Computed values

## gaseous MoF5(OH)⁺, doublet, cation of: pentafluoro(hydroxo)molybdenum
ωB97X-D3(BJ) results
min. Mo-F distance (centre to ligand): 1.753 Å
longest Mo–F distance from the central atom to a ligand: 1.786 Å
Mo–O separation: 2.276 Å
smallest F–Mo–F bond angle: 88 degrees
θ_max(F–Mo–F): 161 degrees
smallest F–Mo–O valence angle: 77 degrees